DFT results

[HSE06] Zn3HgTe4 [P-43m, cubic]: calculated VBM–CBM gap = 1.59 eV
[r2SCAN] SnPd16Si15 [Cm, monoclinic]: shear modulus μ = 59 GPa, Young's modulus E = 158 GPa
[r²SCAN+rVV10] Mg3Li2Cl8 [C2/m, monoclinic]: shear modulus μ = 14 GPa, Young's modulus E = 37 GPa
[r²SCAN+rVV10] Zr3TeCl7 [P-3m1]: cell volume per atom = 26.7 Å³/atom
[r2SCAN] Y2Zn3 [Cmcm], (010) surface: electron work function = 2.93 eV
[r²SCAN+rVV10] Ca16Mg7ReBi16 [P1]: bulk modulus B = 33 GPa
[RPBE] TiSc2N3 [C2/m, monoclinic], slab: large: adsorption energy of atomic oxygen at the GGA-RPBE level = 0.027 eV
[r²SCAN+rVV10] ScTiGe4 [Amm2], (110) surface: surface formation energy = 1.43 J/m^2
[HSE06] Zn4CdTe4S [I-4, tetragonal]: calculated VBM–CBM gap = 2.17 eV
[DD-RSH-CAM with spin-orbit coupling] Y2O2(O2) [C2/m]: calculated smallest vertical gap relative to the band gap E_g, both from DD-RSH-CAM = 0.13 eV
[r²SCAN+rVV10] ScSbS3 [P2_1/m, monoclinic]: cell volume per atom = 25.5 Å³/atom
[r2SCAN] LuB12 (210) surface [Fm-3m, cubic]: surface formation energy = 2.91 J/m^2
[r2SCAN] K3SiS3 [C2/m], neutral S vacancy, S-rich: formation energy = 3.42 eV
[r2SCAN] Ti2Zn3 [P4/m]: bulk modulus B = 109 GPa
[r2SCAN] HfP2O7 [P2_1/c, monoclinic]: cell volume per atom = 14.8 Å³/atom
[r2SCAN] Zr3Te (101) surface [I-4, tetragonal]: surface formation energy = 1.27 J/m^2
[r2SCAN] Pd7ScSi2 (118) surface [I4/mmm, tetragonal]: electron work function = 4.69 eV
[r2SCAN] L12 Ni3Si (211) surface, spin polarisation off: surface formation energy = 2.45 J/m^2
[r2SCAN] CsCl-type InPd: cell volume per atom = 17.4 Å³/atom
[r2SCAN] Ce2CaP3 [P-3m1, trigonal]: enthalpy of formation = -1.60 eV/atom
[r2SCAN] SnCuPt2 [P4/mmm, tetragonal]: bulk modulus B = 193 GPa
[r2SCAN] SbSiTe3 [R-3, rhombohedral]: optical dielectric constant calculated with r2SCAN = 15.65
[r²SCAN+rVV10] LuGdI6 [R3, rhombohedral]: shear modulus μ = 8 GPa, Young's modulus E = 19 GPa
[r2SCAN] CaAl2As2 [R-3m]: net magnetization = 0.00 Bohr magnetons per atom